Simulation summary

AuC2Sc3 (P6_3/mmc, no. 194) | hybrid DFT (HSE06) | calculated minimum direct band gap 0.33 eV | calculated energy gap including spin-orbit interaction 0.13 eV | calculated smallest same-k valence-to-conduction gap with SOC 0.23 eV
ordered In0.75Ga0.25Sb (P-43m, no. 215) | hybrid DFT (HSE06) | calculated minimum direct band gap 0.40 eV | calculated energy gap including spin-orbit interaction 0.15 eV | calculated smallest same-k valence-to-conduction gap with SOC 0.15 eV